Computed values

Formula, Symmetry, Functional, Result
CoNi₂Mn, "R3̄m, no. 166", PET-OMat-S (machine-learned potential), elastic constant C44 83.83 GPa; Poisson's ratio (Hill average) 0.248; longitudinal speed of sound in a polycrystal 5.679 km/s; transverse speed of sound in a polycrystal 3.288 km/s; elastic Debye temperature 491.1 K
ordered In₁.₅Ga₀.₅BSb₃, "P3m1, no. 156", PET-OMat-S+D3(BJ) (machine-learned potential), elastic constant C44 15.50 GPa; Poisson's ratio (Hill average) 0.332; Vickers hardness (empirical estimate) 2.868 GPa; longitudinal speed of sound in a polycrystal 3.599 km/s; transverse speed of sound in a polycrystal 1.806 km/s; elastic Debye temperature 199.3 K
Zr₄Sn₂CN, "P3̄m1, no. 164", PET-OMat-S (machine-learned potential), elastic constant C44 82.98 GPa; Poisson's ratio (Hill average) 0.269; longitudinal speed of sound in a polycrystal 5.525 km/s; transverse speed of sound in a polycrystal 3.107 km/s; elastic Debye temperature 394.1 K
TiTaMnNi, F-43m, GGA-PBEsol, elastic constant C44 73.98 GPa; Poisson's ratio (Hill average) 0.368; longitudinal speed of sound in a polycrystal 5.329 km/s; transverse speed of sound in a polycrystal 2.435 km/s; elastic Debye temperature 343.6 K